Calculated properties

Within DD-r²SCAN, a nearest-neighbor O_N–Sc_Al pair in wurtzite aluminum nitride (P6_3mc, #186) (most favourable atomic arrangement for each defect charge) (remark: not checked against measurements) is found to have an Ω_rel at q = 0 of 7.5 Å^3, a dE_f/dε for biaxial strain in the (001) plane, tension positive, q = 0 of -178 meV/%, a minimum ∂E_form/∂ε over orientations, uniaxial tension along [100] with lateral relaxation, charge state 0 of -71 meV/% and a maximum ∂E_form/∂ε over orientations, uniaxial tension along [100] with lateral relaxation, charge state 0 of -55 meV/%.

the gas-phase protolysis MoCp2Cl2 + N2H4 → Mo(NH2NH)Cp2Cl + HCl was studied in r²SCAN-D4//ωB97X-D3(BJ) (remark: the same calculation in ωB97M-V missed its lab check on transition metals' reaction enthalpies), where its heat of reaction ΔH at 298 K equals 61.8 kJ mol⁻¹.

Within DFT-PBEsol, cobalt atoms randomly occupying copper lattice sites in copper (Cu) (Fm-3m, #225) (2.9 defects per 100 lattice sites, initialized ferromagnetically) (remark: a cell was relaxed with other moments than it ended with) is found to have a magnetic moment magnitude averaged over atoms of 0.03 μB and a max. abs. site magnetic moment of 1.42 μB.

Within DD-r²SCAN, a nearest-neighbor La_Ca–F_i pair in cubic calcium fluoride (most favourable atomic arrangement for each defect charge) (remark: not checked against measurements) is found to have a transition level ε(+/0) measured from the VBM of 3.30 eV, a pressure coefficient of the (+1/0) transition level relative to the valence band maximum of -14 meV/GPa and a pressure coefficient of the energy separation from the (+1/0) level up to the CBM of 85 meV/GPa.

Within PBEsol ΔSCF on r²SCAN geometries, Hf on Ga's site next to Li on Ga's site in β-Ga2O3 (C2/m) (charge -1, on the Ga site with 6 O at 1.94 to 2.07 Å, atom: O with 1 Ga at 1.81 Å, 1 Hf at 1.94 Å and 1 Li at 2.13 Å, 1.9 Å from the defect) (remark: such values missed their lab check) is found to have an O 1s core-level shift relative to the same site in the perfect crystal of -0.72 eV and an O 1s BE shift referenced to the mean over O sites in the pristine host of -0.94 eV.

gaseous Ta(CH2SiMe3)Cl4 (name: tetrachloro(trimethylsilylmethyl)tantalum) was studied in r²SCAN-D4//ωB97X-D3(BJ) (remark: not checked against measurements; the ion is at best metastable), where its adiabatic ionisation energy equals 8.78 eV.

N on O's site in rutile SnO2 (P42/mnm) (net spin 0 μB at charge +5 and 1 μB at charge +4) was studied in DFT-HSE06 (remark: it has rearranged away from the named sites; the same atoms are lower as another defect; an unsure charge correction; such values missed their lab check), where its full width at half maximum of the emission band at 0 K for electron capture at charge +5 equals 0.52 eV.

Within RPBE//rev-vdW-DF2, the reaction AlH2(Cp)* → AlH2* + (Cp)* on Al-terminated D023-ZrAl3(110) is found to have an E_TS − E_IS, with the adsorbed reactant as initial state of 0.59 eV and a transition-state energy relative to the gas-phase reactant of -0.97 eV.

Within r²SCAN+rVV10 on rescaled r²SCAN geometries, F at a vacancy trap on the Mo sublattice of molybdenum monocarbide (MoC) (P-6m2, #187) (remark: not checked against measurements) is found to have a log10 of the vacancy concentration per host atom required to trap 50% of the F at 100 °C of -55.1, a log10 of the vacancy concentration per host atom required to trap 50% of the F at 400 °C of -30.9 and a log10 of the vacancy concentration per host atom required to trap 50% of the F at 800 °C of -19.7.

Within LAK on r²SCAN geometries, a Ga atom (bonded to 4 O; to 5 O without the defect; 3.93 Å from the defect) at an O vacancy with one H 2.3 Å away (charge -1; as H on metal; the missing O was bonded to 3 In and 1 Ga; the metals nearest to the vacant site are In at 1.9 Å, In at 1.9 Å, Ga at 2.1 Å, In at 2.6 Å and Ga at 3.6 Å) in amorphous form of InGaZnO4 (remark: such values missed their lab check; a learned potential made the glass; it may ionize in a larger cell; metals trap two of the electrons, and in HSE06 such forms are almost never as stable as charge +1) is found to have a ⁷¹Ga quadrupolar coupling constant C_Q of 19.5 MHz.

gaseous CoCl(CO)2 (name: dicarbonylchlorocobalt) was studied in binary-encounter-Bethe (BEB) theory on G0W0 levels//ωB97X-D3(BJ) (remark: not checked against measurements), where its total electron-impact ionization cross section Q_ion(70 eV) equals 12.4 Å², its total electron-impact ionization cross section Q_ion(100 eV) equals 12.8 Å², its total electron-impact ionization cross section Q_ion(200 eV) equals 11.2 Å², its total electron-impact ionization cross section Q_ion(500 eV) equals 7.19 Å² and its total electron-impact ionization cross section Q_ion(1000 eV) equals 4.54 Å².

CHOH(ads) → HCO(ads) + H(ads) on the Ir(100) surface was studied in harmonic transition-state theory on RPBE//rev-vdW-DF2, where its lg(k_fwd/s⁻¹) at 200 °C equals 10.2, its lg(k_fwd/s⁻¹) at 300 °C equals 10.7, its lg(k_fwd/s⁻¹) at 400 °C equals 11.2 and its log10 of the backward rate constant in site⁻¹ s⁻¹ at 300 °C and unit coverages equals 7.3.

Within DFT (LDA), Zn/Ge co-substituted wurtzite AlN with cation-site fractions of 25% Zn and 25% Ge (σ = 0, Al24Zn12Ge12N48 SQS (one configuration), homogeneous P reversal, wurtzite → h-BN-like → inverted wurtzite) (remark: the same calculation in r2SCAN+rVV10 missed its lab check; real films switch at far lower fields) is found to have an intrinsic coercive field from the maximum slope of the switching path, forward of 39.2 MV/cm and an E_c,int from the path's maximum slope, backward direction of 36.9 MV/cm.

Within PBEsol on r²SCAN geometries, hafnium diffusion via vacancies in scandium trialuminide (Al3Sc) (Pm-3m, #221) (begun from Hf on an Al site and an Al vacancy, lowest pair configuration with Hf relocated to an Sc site) (remark: the same calculation in r2SCAN missed its lab check; an upper bound) is found to have a Q at fixed vacancy concentration of 1.01 eV.

Within r²SCAN+rVV10, one He atom in amorphous GeO2 network (at one cell's bottleneck, in a ring of 8 Ge and 8 O atoms, centred 1.98 Å from the nearest atom of the undisturbed glass, closest contact He to O 2.28 Å, at the transition state) (remark: a learned potential made the glass) is found to have a harmonic vibrational frequency of the guest's highest mode with the glass atoms frozen of 460 cm^-1 and a harmonic wavenumber ν̃ of the 2nd highest guest mode in a rigid glass matrix of 380 cm^-1.

An ordered monolayer of the sulfonic acid C18H38O3S (R-SO3H → RSO3* + ½ H2, R = octadecyl) on clean NiAl(110) surface (areal density 4.33 nm⁻², 1-molecule supercell) was studied in optB88-vdW on rev-vdW-DF2 geometries (remark: not checked against measurements; noisy by about 0.05 eV), where its substrate workfunction (WF) before SAM deposition equals 4.91 eV.

the initial complex formed between Pt(CH3)2(CO)2 and SiF2 in the gas phase en route to the insertion product Pt(SiF2CH3)(CH3)(CO)2 (S = 0) was studied in PBE0-D3(BJ)//ωB97X-D3(BJ) (remark: not checked against measurements), where its enthalpy at 298 K with respect to the infinitely separated reactants equals -46.9 kJ mol⁻¹.

Within HSE06 + transition-state theory with r²SCAN prefactors, interstitial H in amorphous In-Hf-Zn-O with an In:Hf:Zn atomic ratio of 3:1:2 (sample #2, 145 atoms) (remark: a learned potential made the glass; the activation energy is too high, to judge by measurements on In-Ga-Zn oxides) is found to have an activation energy of the defect's diffusivity at charge +1, 100 to 400 °C of 1.18 eV and a common logarithm of the pre-exponential diffusion constant D₀ in cm² s⁻¹, charge state +1, 100 to 400 °C of -0.6.

Within DFT-HSE06, arsenic interstitial migration in hafnium silicate (HfSiO4) (I4_1/amd, #141) (path: the lowest for long-range travel, charge +3) (remark: a rival form or path lies close; not checked against measurements) is found to have a migration volume (positive if pressure raises the barrier) of -1.1 Å^3, a biaxial strain sensitivity of the activation energy for migration, (001) plane, tension positive of 95 meV/%, a min. dE_m/dε over orientations (uniaxial stress ∥ [100], tensile ε > 0) of 21 meV/% and a maximum strain derivative of the migration barrier over orientations, uniaxial stress along [100] (tensile strain positive) of 69 meV/%.

A freestanding 0.67 nm thick membrane with (100) surface orientation, made of niobium phosphide (NbP) (I4_1md, #109) (slab of 4 atomic layers, ordered Cl adlayer (2.6 atoms/nm²) on the top surface, 300 K, transport along [001]) was studied in PBEsol on rescaled r²SCAN geometries (remark: not checked against measurements), where its width-normalized ballistic conductance equals 2.05 G₀/nm, its ballistic conductance normalised to cross-sectional area equals 0.239 ×10¹⁵ S/m², its per-area ballistic conductance ratio (G/A)/(G/A)_bulk equals 8.90, its conductivity relative to bulk at the same constant relaxation time equals 6.42 and its ballistic conductance ratio G/G_clean (same crystallographic direction) equals 0.869.

one Br atom on free-standing graphene with a four-atom hole (one C and its three neighbours) whose 6 rim atoms each carry one H was studied in r²SCAN+rVV10 (remark: barely checked against measurements), where its binding energy at the most stable site (relative to the free atom, positive if bound) equals 1.33 eV, its adsorption energy referenced to ½ Br2, at the deepest site equals -0.17 eV and its relative stability vs an adatom on the pristine sheet at the deepest site (negative = more stable) equals -0.59 eV.

Within rev-vdW-DF2, the surface reaction C2H2(ads) + O(ads) → CHC(ads) + OH(ads) on Rh(100) (remark: not checked against measurements) is found to have a surface reaction energy ΔE, each adsorbate in its own cell of 0.07 eV.

Within a mean-field microkinetic model on optB88-vdW//rev-vdW-DF2 (worse than guessing on published processes), sequential thermal exposure of Ni/Si-terminated NiSi(010) (axes b < a < c) to NiCl2, then SiCl4, then H2 for NiSi ALD (doses: 10 Pa for 2 s then 100 Pa for 10 s then 100 Pa for 10 s, with 5 s purges) (remark: this model missed its lab check; growth may be false or begin too cold, as the functionals may put it too far downhill; growth from the precursor alone may be false; saturation is unsure, as dense layers rebuild the surface; unlimited, CVD-like growth from an endless supply of gas, off the film's composition) is found to have a net growth per cycle of nickel at a deposition temperature of 400 °C of 4.2 atoms/nm² and a net growth per cycle of silicon at a deposition temperature of 400 °C of 0.014 atoms/nm².

S_i in niobium trialuminide (NbAl3) (I4/mmm, #139) (energetically preferred site, S with 3 Al and 2 Nb neighbors) was studied in DFT-r2SCAN (remark: rough, from a coarse k-mesh), where its relaxation volume ΔV_rel equals 25.9 Å^3.